Computed values

Task: estimate the r²SCAN+rVV10 result for Fe_6 cluster supported on a MoSe2 monolayer (lowest-energy 3D or upright configuration).
Answer: shortest Fe-Fe distance within the cluster 2.30 Å, shortest distance to a surface Se atom 2.34 Å, net Bader charge on the cluster 1.09 e, net Hirshfeld spin moment on the cluster 18.2 μB and adhesion energy against the free cluster frozen in this shape (positive if bound) 2.74 eV